Calculated properties

ωB97M-V/SMD//B3LYP-D4 run on Si nitride Si-N bond cleavage by OH⁻ (Si(OH)3-NH2 cluster, aqueous phase), associative attack at 1 molar etchant, with 4 more water molecules included explicitly (remark: this method missed its lab check; ωB97M-V's Si-N barriers are far below those from measured etch rates) finished: gas-phase electronic part of the Gibbs energy barrier at 25 °C = 62.0 kJ/mol, continuum solvation part of the Gibbs energy barrier at 25 °C = -2.6 kJ/mol, zero-point part of the Gibbs energy barrier at 25 °C = -8.6 kJ/mol, thermal enthalpy part of the Gibbs energy barrier at 25 °C = 1.2 kJ/mol, entropic (-TΔS) part of the Gibbs energy barrier at 25 °C = -4.8 kJ/mol
ωB97M-V/SMD//B3LYP-D4 run on the aqueous oxidation of the Ga-As bond of Ga(OH)2(H2O)-AsH2 (a cluster model of GaAs) by Br2, 3 further explicit waters, etchant at 1 mol/L, multistep oxidation (remark: this method missed its lab check; rough, as its top isn't a saddle; the metal has fewer neighbors than in many solids, so may react far more easily than its film; the metal may hold too few waters; ωB97M-V's barriers on metals are below measured ones) finished: gas-phase electronic part of the Gibbs energy barrier at 25 °C = -155.1 kJ/mol, continuum solvation part of the Gibbs energy barrier at 25 °C = 95.9 kJ/mol, zero-point part of the Gibbs energy barrier at 25 °C = 8.9 kJ/mol, thermal enthalpy part of the Gibbs energy barrier at 25 °C = -5.7 kJ/mol, entropic (-TΔS) part of the Gibbs energy barrier at 25 °C = 68.9 kJ/mol
ωB97M-V/SMD//B3LYP-D4 run on reaction of HF with Ga(OH)F(H2O)–OGa(OH)2(H2O) (model compound for Ga2O3) that cleaves the Ga–O linkage in aqueous solution, 3 extra explicit H2O, [etchant] = 1 M, incoming ligand coordinates to the metal first (remark: this method missed its lab check; the metal has fewer neighbors than in many solids, so may react far more easily than its film; the metal may hold too few waters; ωB97M-V's barriers on metals are below measured ones; forms with a further bridge, which can be much lower, were left out) finished: gas-phase electronic part of the Gibbs energy barrier at 25 °C = 19.4 kJ/mol, continuum solvation part of the Gibbs energy barrier at 25 °C = 25.9 kJ/mol, zero-point part of the Gibbs energy barrier at 25 °C = -5.4 kJ/mol, thermal enthalpy part of the Gibbs energy barrier at 25 °C = -2.4 kJ/mol, entropic (-TΔS) part of the Gibbs energy barrier at 25 °C = 3.8 kJ/mol
ωB97M-V/SMD//B3LYP-D4 run on H2SO4-assisted hydrolysis of the Si–O bond in Si(OSiH3)2(CH3)-OSiH3 (a low-k organosilicate cluster model) in aqueous solution, 1 M pre-complexed etchant, +3 explicit H2O, associative route (remark: this method missed its lab check) finished: gas-phase electronic part of the Gibbs energy barrier at 25 °C = -13.7 kJ/mol, continuum solvation part of the Gibbs energy barrier at 25 °C = 32.9 kJ/mol, zero-point part of the Gibbs energy barrier at 25 °C = 5.6 kJ/mol, thermal enthalpy part of the Gibbs energy barrier at 25 °C = 0.3 kJ/mol, entropic (-TΔS) part of the Gibbs energy barrier at 25 °C = 58.3 kJ/mol
ωB97M-V/SMD//B3LYP-D4 run on aqueous cleavage of the Si-O bond of Si(OPO(OH)2)(OSiH3)2-OSiH3 (a cluster model of SiO2) by water (helped by H3PO4), associative attack at 1 molar etchant, with 3 more water molecules included explicitly (remark: this method missed its lab check) finished: gas-phase electronic part of the Gibbs energy barrier at 25 °C = -9.3 kJ/mol, continuum solvation part of the Gibbs energy barrier at 25 °C = 56.2 kJ/mol, zero-point part of the Gibbs energy barrier at 25 °C = -10.4 kJ/mol, thermal enthalpy part of the Gibbs energy barrier at 25 °C = -4.2 kJ/mol, entropic (-TΔS) part of the Gibbs energy barrier at 25 °C = 11.7 kJ/mol
ωB97M-V/SMD//B3LYP-D4 run on Si-O bond breaking by H2F3⁻(aq) in SiO2 modeled as a Si(OSiH3)(OH)2-OSiH3 cluster, associative attack at 1 molar etchant, with 3 more water molecules included explicitly (remark: this method missed its lab check) finished: gas-phase electronic part of the Gibbs energy barrier at 25 °C = -103.5 kJ/mol, continuum solvation part of the Gibbs energy barrier at 25 °C = 70.5 kJ/mol, zero-point part of the Gibbs energy barrier at 25 °C = 16.3 kJ/mol, thermal enthalpy part of the Gibbs energy barrier at 25 °C = -5.0 kJ/mol, entropic (-TΔS) part of the Gibbs energy barrier at 25 °C = 70.1 kJ/mol
ωB97M-V/SMD//B3LYP-D4 run on aqueous SiCl(OH)2-Cl + HF reaction (Si-Cl cleavage), associative attack at 1 molar etchant, with 3 more water molecules included explicitly (remark: this method missed its lab check) finished: gas-phase electronic part of the Gibbs energy barrier at 25 °C = 6.4 kJ/mol, continuum solvation part of the Gibbs energy barrier at 25 °C = -16.5 kJ/mol, zero-point part of the Gibbs energy barrier at 25 °C = 4.8 kJ/mol, thermal enthalpy part of the Gibbs energy barrier at 25 °C = -0.4 kJ/mol, entropic (-TΔS) part of the Gibbs energy barrier at 25 °C = 50.3 kJ/mol
ωB97M-V/SMD//B3LYP-D4 run on the aqueous cleavage of the Si-N bond of Si(NH2)2(OH)-NHSiH3 (a cluster model of silicon nitride) by acid hydrolysis with H3O⁺, 3 further explicit waters, etchant at 1 mol/L, associative path (remark: this method missed its lab check; probably overstates the barrier, as another protonated group would leave first; ωB97M-V's Si-N barriers are far below those from measured etch rates) finished: gas-phase electronic part of the Gibbs energy barrier at 25 °C = 85.1 kJ/mol, continuum solvation part of the Gibbs energy barrier at 25 °C = -15.8 kJ/mol, zero-point part of the Gibbs energy barrier at 25 °C = -14.3 kJ/mol, thermal enthalpy part of the Gibbs energy barrier at 25 °C = -5.2 kJ/mol, entropic (-TΔS) part of the Gibbs energy barrier at 25 °C = 10.6 kJ/mol
ωB97M-V/SMD//B3LYP-D4 run on aqueous cleavage of the Zn-O bond of Zn(OH)(H2O)2-OGa(OH)2(H2O) (a cluster model of an oxide of In, Ga, Zn or Sn, such as IGZO or ITO) by water, 3 extra explicit H2O, pure water, hydrolysis reaction (remark: this method missed its lab check; the metal has fewer neighbors than in many solids, so may react far more easily than its film; the metal may hold too few waters; ωB97M-V's barriers on metals are below measured ones; forms with a further bridge, which can be much lower, were left out) finished: gas-phase electronic part of the Gibbs energy barrier at 25 °C = 94.0 kJ/mol, continuum solvation part of the Gibbs energy barrier at 25 °C = -70.2 kJ/mol, zero-point part of the Gibbs energy barrier at 25 °C = 2.5 kJ/mol, thermal enthalpy part of the Gibbs energy barrier at 25 °C = -2.2 kJ/mol, entropic (-TΔS) part of the Gibbs energy barrier at 25 °C = 5.2 kJ/mol
ωB97M-V/SMD//B3LYP-D4 run on reaction of HF with Si(CH3)(NH2)2–NHSiH3 (model compound for SiCN) that cleaves the Si–N linkage in aqueous solution, associative attack at 1 molar etchant, with 3 more water molecules included explicitly (remark: this method missed its lab check; probably overstates the barrier, as another protonated group would leave first; ωB97M-V's Si-N barriers are far below those from measured etch rates) finished: gas-phase electronic part of the Gibbs energy barrier at 25 °C = 142.3 kJ/mol, continuum solvation part of the Gibbs energy barrier at 25 °C = -71.0 kJ/mol, zero-point part of the Gibbs energy barrier at 25 °C = -3.2 kJ/mol, thermal enthalpy part of the Gibbs energy barrier at 25 °C = -0.1 kJ/mol, entropic (-TΔS) part of the Gibbs energy barrier at 25 °C = -1.7 kJ/mol
ωB97M-V/SMD//B3LYP-D4 run on the aqueous cleavage of the Si-Si bond of SiH3-SiH3 (a cluster model of silicon) by HO2⁻ (keeping its O-O bond), 3 further explicit waters, etchant at 1 mol/L, associative path (remark: this method missed its lab check) finished: gas-phase electronic part of the Gibbs energy barrier at 25 °C = -44.3 kJ/mol, continuum solvation part of the Gibbs energy barrier at 25 °C = 67.7 kJ/mol, zero-point part of the Gibbs energy barrier at 25 °C = -9.2 kJ/mol, thermal enthalpy part of the Gibbs energy barrier at 25 °C = 1.0 kJ/mol, entropic (-TΔS) part of the Gibbs energy barrier at 25 °C = 43.9 kJ/mol
ωB97M-V/SMD//B3LYP-D4 run on cleavage of the Si–N bond of the silicon nitride cluster model Si(NH2)3-NHSiH3 by HCl in aqueous solution, 1 M pre-complexed etchant, +3 explicit H2O, associative route (remark: this method missed its lab check; probably overstates the barrier, as another protonated group would leave first; ωB97M-V's Si-N barriers are far below those from measured etch rates) finished: gas-phase electronic part of the Gibbs energy barrier at 25 °C = 105.6 kJ/mol, continuum solvation part of the Gibbs energy barrier at 25 °C = 59.7 kJ/mol, zero-point part of the Gibbs energy barrier at 25 °C = -23.5 kJ/mol, thermal enthalpy part of the Gibbs energy barrier at 25 °C = 4.4 kJ/mol, entropic (-TΔS) part of the Gibbs energy barrier at 25 °C = -10.3 kJ/mol